We ran r²SCAN on Ba12Zr9Mo2O36 in No. 164 and found that its magnetization M is 0.00 μB/atom. When Li2HgGaAlS5 in C2 is calculated with r²SCAN, the magnetization M is 0.00 μB/atom.